DFT results

According to HSEsol, Sc₂O₂Se in P3̄m1 has a theoretical lowest direct bandgap of 2.823 eV and an orientationally averaged effective hole mass (harmonic average) of 0.448 m₀.

According to HSE06+D3(BJ), ZrSn₃S₈ in P3m1 (remark: doubtful: it includes the strain energy of another functional's geometry) has a formation energy from the elements of -0.9 eV/atom.

At the PBEsol level, SnCdSSe in P2/m (-2.4% biaxial strain in the (001) plane) shows a volume of 23 Å3/atom.

According to HISS, HfMnIrGe in F4̄3m has a theoretical lowest direct bandgap of 1.469 eV, an orientationally averaged effective hole mass (harmonic average) of 0.258 m₀, a Voigt–Reuss–Hill shear modulus of 127.0 GPa, an E_VRH of 321.6 GPa, a single-crystal elastic constant C11 of 377.2 GPa and a single-crystal elastic constant C12 of 154.4 GPa.

At the LC-ωPBE level, Li2HgSnS2Te2 in C2 (+5.4% shear strain between [010] and [001]) shows a theoretical lowest direct bandgap of 6.329 eV.

At the HSE06 level, YUO₄ in P4/mmm (+0.8% isotropic strain within the (001) plane) shows a net magnetization of 0.2 μ_B/atom.

At the AM05 level, Ti₅Si in Cmmm (at p = 5 GPa) (remark: doubtful: it includes the strain energy of another functional's geometry) shows a ΔH relative to R32 of 21.21 meV atom⁻¹.

At the HSE06 level, ordered AlP₀.₅As₀.₅ in Pmn2₁ shows a theoretical lowest direct bandgap of 2.329 eV and an orientationally averaged effective hole mass (harmonic average) of 0.386 m₀.

At the TPSS level, CrN in P63/mmc shows a DOS within ~0.2 eV of E_F of 0.687 states/eV per atom.

At the r²SCAN+D3(BJ) level, As₁₀Te₃ in R3̄m (at p = 6 GPa) shows a lattice parameter along the a axis of 3.802 Å, a lattice constant c of 66.35 Å, a calculated density of 6.789 g cm⁻³, a mean NN distance of 2.621 Å, a shortest Te nearest-neighbour distance of 2.747 Å and a first-shell Te bond distance (max.) of 2.886 Å.

At the HSE12 level, FeRh4ZnCd2 in P4/mmm (remark: not the ground state) shows a net magnetization of 0.7 μ_B/atom.

According to PBEsol, MnFe₁₄Al in Cmmm has a formation energy from the elements of 0.0 eV/atom.